Simulation summary

an optimally tuned hybrid (PBE-based, with a spin-orbit correction) run on 1T-ZrSe2 (P-3m1) finished: calculated energy difference ΔEg between the smallest direct and fundamental band gaps using the optimally tuned (OT) hybrid = 0.82 eV
an optimally tuned hybrid (PBE-based) run on normal spinel Al2MgO4 finished: calculated energy difference ΔEg between the smallest direct and fundamental band gaps using the optimally tuned (OT) hybrid = 0.01 eV, tuned amount of Fock exchange in the short range = 36.0 %, position variance ⟨r²⟩ − ⟨r⟩² of the tuning Wannier function = 0.86 Å²